Compound  Space group  Theory  ε2^inter(0.5 eV)  ε2^inter(0.75 eV)  ε2^inter(1 eV)  ε2^inter(1.25 eV)  ε2^inter(1.5 eV)  ε2^inter(2 eV)
Ba3Pt7B2  R-3m  r2SCAN meta-GGA  45  40  51  29  19  15